DFT results

Task: estimate the DFT-r2SCAN result for an O atom (bonded to 3 In and 1 Ga; 2.92 Å from the defect) at interstitial H (charge +1; as a hydroxyl; nearest metals Ga at 2.4 Å, Zn at 2.5 Å, Ga at 3.2 Å, Ga at 3.3 Å and In at 3.4 Å) in a-InGaZnO4 (cooling rate 270 K/ps) (remark: such values missed their lab check; a learned potential made the glass).
Answer: C_Q(¹⁷O) 2.63 MHz and asymmetry parameter of the nuclear quadrupole interaction 0.77

Q: What does DFT-r2SCAN give for an In atom (bonded to 6 O; 3.64 Å from the defect) at an O vacancy holding two H (charge +2; as one H on metal and a hydroxyl; the missing O was bonded to 3 In; nearest metals In at 2.2 Å, In at 2.3 Å, In at 2.4 Å, In at 3.2 Å and In at 3.2 Å) in glassy In2O3 (remark: not checked against measurements; a learned potential made the glass; without the cell's charged background, about 0.2 eV higher per unit of positive charge; with the core hole its sign may differ)?
A: The initial-state In 1s binding energy relative to the average for indium in the defect-free film is 0.16 eV and the initial-state In 1s core-level shift (CLS) from the same atom's binding energy in the pristine structure is 0.05 eV.

Q: What does B2GP-PLYP-D3(BJ)//ωB97X-D3(BJ) give for the gas-phase dissociative ionization e⁻ + Pt(CO)3(NMe3) → Pt(CO)3 + NMe3⁺ + 2 e⁻ (remark: not checked against measurements)?
A: The 0 K thermochemical threshold energy is 8.26 eV.

Q: What does HSE06 on r²SCAN+rVV10 geometries give for wurtzite GaN with In on 8.33% of the cation sites ((0001) film at -2% biaxial strain, one quasi-random Ga44In4N48 cell, uniform polarization reversal through the layered hexagonal structure) (remark: not checked against measurements)?
A: The energy barrier for polarization reversal is 652.0 meV per formula unit.